Task: estimate the PBEsol+D3(BJ) result for K₂SBr₆ (space group Fm3̄m).
Answer: CBM effective mass 0.23 m_e

In the lab, SiC (α, P63mc) shows an electron mass of 0.6 m_e (averaged effective mass).
Task: estimate the DFT (PBEsol) result for SiC (space group Cmc2₁) (remark: doubtful).
Answer: CBM effective mass 0.49 m_e

Q: What does MS1 give for GaAlS₂Se (space group Cmc2₁)?
A: The CBM effective mass is 0.34 m_e.

Task: estimate the DFT (r2SCAN) result for PdTl₂F₆ (space group P3̄m1).
Answer: CBM effective mass 3.55 m_e

Q: What does r2SCAN+D4 give for demicheleite-(Cl) (BiSCl)?
A: The CBM effective mass is 0.64 m_e.

Task: estimate the DFT (PBEsol) result for CdAl₄As₄Se (space group Cm) (remark: doubtful).
Answer: CBM effective mass 0.16 m_e

Q: What does DFT (PBEsol) give for BeZn₃HgTe₅ (space group P1)?
A: The CBM effective mass is 0.09 m_e.

Task: estimate the DFT (r2SCAN) result for In₂Ga₃P₄As (space group Imm2).
Answer: CBM effective mass 0.09 m_e

Task: estimate the SOGGA result for a sheet of V2MnBr6 (space group C2/m) (1 layer) (remark: not the ground state; doubtful: the gap is so narrow that the bands may be inverted).
Answer: CBM effective mass 1.37 m_e

Task: estimate the r2SCAN+D3(BJ) result for a two-dimensional (2D) nanosheet of YSiTe₃ (space group P3̄1m) (3 layers thick).
Answer: CBM effective mass 0.34 m_e

Q: What does rev-vdW-DF2 give for Ge2ZnO2BrCl (space group P-1)?
A: The CBM effective mass is 0.50 m_e.

Q: What does DFT (PBEsol) give for NaBa₃SrTa₃O₁₂ (space group R3̄m)?
A: The CBM effective mass is 0.79 m_e.

Task: estimate the r2SCAN+rVV10 result for a two-dimensional (2D) nanosheet of HgGaTeI (space group P3m1) (2 layers thick).
Answer: CBM effective mass 0.34 m_e

Task: estimate the v2-sregTM result for a two-dimensional (2D) nanosheet of ordered MoSe₀.₅Te₁.₅ (space group Cm) (2 layers thick).
Answer: CBM effective mass 0.68 m_e

Task: estimate the r2SCAN+D3(BJ) result for a two-dimensional (2D) nanosheet of BSe (space group P3̄m1) (3 layers thick).
Answer: CBM effective mass 0.34 m_e

Task: estimate the HISS+SOC result for NaSr₃Sb₂H (space group Immm).
Answer: CBM effective mass 0.62 m_e

Task: estimate the DFT (r2SCAN) result for Ca₆Si₂NF (space group Fm3̄m).
Answer: CBM effective mass 0.09 m_e

Q: What does r2SCAN+D3(BJ)-ATM give for Hf₃ZrPt₄Ga₂Bi₂ (space group C2)?
A: The CBM effective mass is 0.72 m_e.

Task: estimate the DFT (LDA) result for a two-dimensional (2D) nanosheet of WSSe (space group Pm) (2 layers thick).
Answer: CBM effective mass 0.41 m_e

Q: What does DFT (r2SCAN) give for Cs₂AgCoI₄Cl₂ (space group C2/m) (remark: doubtful)?
A: The CBM effective mass is 1.56 m_e.

Task: estimate the optPBE-vdW result for InAlS₃ (space group C2/m).
Answer: CBM effective mass 0.27 m_e

Q: What does hybrid DFT (HSE06) give for Ca₅MgS₆ (space group C2/m) (remark: doubtful)?
A: The CBM effective mass is 0.41 m_e.

Task: estimate the DFT (r2SCAN) result for NaAgGaAlO4 (space group I-4).
Answer: CBM effective mass 0.36 m_e

Task: estimate the DFT (r2SCAN) result for Ca₅MgTe₄S₂ (space group C2/m) (remark: doubtful).
Answer: CBM effective mass 0.41 m_e